Calculations on the reaction O-H* + ZrCp(NMe2)3 → O-Zr(NMe2)3* + CpH (first ligand exchange) on hydroxylated monoclinic ZrO2(-111) with 4.5 bridging OH/nm² (1.33 nm² surface cell) with r2SCAN+rVV10 yield a length of the new Zr-O bond in the product of 1.92 Å.
With r2SCAN+rVV10, we obtain for the reaction O-SiMe3* + ZrCl4 → O-ZrCl3* + SiMe3Cl (inhibitor's displacement; following O-H* + SiMe3(NMe2) → O-SiMe3* + HNMe2; the grafted Si is bonded to one O of the surface) on α-cristobalite SiO2(101) with 4.9 single silanols per nm² (1.63 nm² cell) a length of the new Zr-O bond in the product of 1.93 Å.